Simulation summary

Within LDA, Na3SrNb4O12 [Im-3, #204] is found to have a spin-fluctuation repulsion μ_s of 0.08.